DFT results

## Ni substituting for Al at the Σ9 (221)[1-10] symmetric tilt grain boundary in CsCl-type NiAl, substituting on the most open Al site, one antisite atom per 0.74 nm²
r²SCAN results
remark: not checked against measurements
ΔE_seg from a substitutional site in bulk NiAl (negative = attractive): 0.24 eV